Simulation summary

Q: What does G₀W₀@r2SCAN (with r2SCAN's spin-orbit coupling added) give for ordered YBi2Ta0.75Nb0.25O7 (P2/m, monoclinic)?
A: The calculated G0W0+SOC direct band gap is 2.58 eV and the calculated Eg,dir − Eg (G0W0+SOC) is 0.00 eV.

Task: estimate the a hydrogen-like model (on r2SCAN+rVV10's band mass) result for Na replacing Mg (Na_Mg) in NiAs-type MgTe (P6_3/mmc, hexagonal) (remark: a hydrogen-like estimate).
Answer: acceptor ionisation energy (EA − EV) 0.02 eV and distance of the deepest charge transition level from the closer band edge 0.02 eV